Calculated properties

crystal	space group	system	functional	result
BiSbI2	C2/m	temperature: 600, bands: hse06, doping: 20	Boltzmann transport at a constant relaxation time (r²SCAN's bands fitted to HSE06's, with spin-orbit coupling)	Seebeck coefficient at 600 K and an electron concentration of 10²⁰ cm⁻³ in the constant relaxation time approximation -120 μV/K; inertial (conductivity) effective mass at 600 K with 10²⁰ electrons/cm³ 0.47 m_0; complexity factor (n-type, 10²⁰ carriers/cm³, 600 K) 1.1; doping-optimized n-type power factor at 600 K for a 10 fs scattering time 9.7 μW/(cm K²); doping-optimised n-type power factor along the most favourable axis at 600 K for a 10 fs scattering time 24.3 μW/(cm K²); n-type power factor anisotropy at 600 K (best-axis peak over worst-axis value at the same doping) 309.4
Hg5O3 (mercury oxide)	C2	temperature: 600, doping: 20	a constant relaxation time in r²SCAN with spin-orbit coupling	Seebeck coefficient at 600 K and an electron concentration of 10²⁰ cm⁻³ in the constant relaxation time approximation -141 μV/K; p-type Seebeck coefficient S (CRTA, p = 10²⁰ cm⁻³, T = 600 K) 339 μV/K
NaH	Fm-3m	temperature: 600, bands: hse06, doping: 20	Boltzmann transport at a constant relaxation time (r²SCAN's bands fitted to HSE06's, with spin-orbit coupling)	Seebeck coefficient at 600 K and an electron concentration of 10²⁰ cm⁻³ in the constant relaxation time approximation -244 μV/K; inertial (conductivity) effective mass at 600 K with 10²⁰ electrons/cm³ 0.48 m_0; complexity factor (n-type, 10²⁰ carriers/cm³, 600 K) 5.6; doping-optimized n-type power factor at 600 K for a 10 fs scattering time 46.0 μW/(cm K²); doping-optimised n-type power factor along the most favourable axis at 600 K for a 10 fs scattering time 46.0 μW/(cm K²); n-type power factor anisotropy at 600 K (best-axis peak over worst-axis value at the same doping) 1.0